DFT results

Q: What does PBEsol give for trigonal ordered Mg0.5Zn0.5Te (P-31m, trigonal) (remark: doubtful: the cell and its end members may not have kept one structure)?
A: The mixing energy relative to MgTe and ZnTe in the P63/mmc structure is 27.79 meV per atom.

Q: What does PBEsol give for trigonal MgZn5Te6 (P-31m, trigonal) (remark: doubtful: the cell and its end members may not have kept one structure)?
A: The mixing energy relative to MgTe and ZnTe in the P63/mmc structure is 16.61 meV per atom.